{"formula": "AlN (aluminum nitride)", "case": "O on the N site neighboring Zn on the Al site (O_{N}–Zn_{Al}), charge +1, spin 1/2, about Cs symmetry, nucleus: Al with 4 N at 1.87 to 1.91 Å, 1.91 Å from the atom with the most spin", "xc": "PBEsol on HSE06 geometries", "²⁷Al CQ [MHz]": 3.20, "∫(ρ↑ − ρ↓) dV over the atom's Voronoi cell [electrons]": 0.003}
{"formula": "alpha-alumina", "sg": "R-3c, rhombohedral", "case": "C on the Al site neighboring F on the O site (C_{Al}–F_{O}), charge +3, spin 1/2, about C1 symmetry, nucleus: Al with 5 O at 1.81 to 2.00 Å, 2.0 Å from the atom with the most spin", "xc": "DFT-HSE06", "²⁷Al CQ [MHz]": 8.26, "quadrupolar asymmetry parameter ηQ": 0.55, "∫(ρ↑ − ρ↓) dV over the atom's Voronoi cell [electrons]": -0.006, "s-projected spin magnetization within the atom's PAW sphere [electrons]": -0.001, "p contribution to the site's PAW-sphere spin magnetisation [electrons]": -0.003, "d-orbital spin population in the atom's PAW sphere [electrons]": -0.001}